MnSn [P6/mmm] by DFT-r2SCAN -> incompressibility 63 GPa
ZnAuO2 [R-3m] by DFT-r2SCAN -> incompressibility 151 GPa
Ba6P2N [P21/c] by r2SCAN+rVV10 -> incompressibility 26 GPa
Mo(SO4)2 [P-1] by r2SCAN+U+rVV10 -> incompressibility 25 GPa
BaAl4As2O12 [I4/m] by DFT-r2SCAN -> incompressibility 179 GPa
RuPdPt4 [P4/mmm] by DFT-r2SCAN -> incompressibility 265 GPa
MgTiPd2Bi2 [I-42d] by DFT-r2SCAN -> incompressibility 96 GPa
LaYPdPt [Amm2] by DFT-r2SCAN -> incompressibility 88 GPa